Calculated properties

Compound; Symmetry; System; Theory; Remark; Result
rock salt NaF; -; -; revPBE; doubtful; hole effective mass (harmonic mean over directions) 2.752 m_e
ordered PbMo0.5W0.5O4; I-4; -; r2SCAN; -; "hole effective mass (harmonic mean over directions) 1.388 m_e; excess enthalpy over a mechanical mixture of I41/a PbWO4 and I41/a PbMoO4 0.233 meV per atom"
Na3Li5Se4; P-43m; -; r2SCAN+D3(BJ); -; "hole effective mass (harmonic mean over directions) 0.749 m_e; modulus of rigidity (Hill average) 15.73 GPa; VRH-averaged elastic modulus E 40.73 GPa; maximum phonon frequency at Γ (simulation cell) 385.7 1/cm; Poisson's ratio (Voigt–Reuss–Hill average) 0.294; polycrystalline longitudinal sound velocity 4.373 km s⁻¹"
Zn3CdSn2O8; Pm; -; PBEsol; -; "hole effective mass (harmonic mean over directions) 1.289 m_e; modulus of rigidity (Hill average) 42.78 GPa; VRH-averaged elastic modulus E 116.8 GPa; maximum phonon frequency at Γ (simulation cell) 692.3 1/cm"
BN; P-6m2; 2D sheet, 1-layer; r2SCAN; -; hole effective mass (harmonic mean over directions) 0.653 m_e
Al4Sb2AsP; P-42m; -; PBEsol; -; "hole effective mass (harmonic mean over directions) 0.210 m_e; modulus of rigidity (Hill average) 34.79 GPa; VRH-averaged elastic modulus E 88.48 GPa; maximum phonon frequency at Γ (simulation cell) 371.4 1/cm; excess enthalpy over a mechanical mixture of P-43m Al4As3P and P-43m Al4Sb3P 18.78 meV per atom"
ordered Hf0.25Zr0.5Ti0.25O2; Amm2; -; PBE; doubtful; hole effective mass (harmonic mean over directions) 1.679 m_e
ordered Cd0.5Zn0.5Te0.25Se0.75; R3m; -; r2SCAN; -; hole effective mass (harmonic mean over directions) 0.265 m_e
HfGeO4; Cmmm; -; SCAN; -; hole effective mass (harmonic mean over directions) 1.724 m_e
InSe; R3m; 2D sheet, 1-layer; optB88-vdW; -; hole effective mass (harmonic mean over directions) 3.891 m_e
MoSeTe; P-3m1; 2D sheet, 1-layer; PBEsol; -; hole effective mass (harmonic mean over directions) 0.773 m_e
ScAl2In3N6; Cm; -; PBEsol; doubtful; hole effective mass (harmonic mean over directions) 0.464 m_e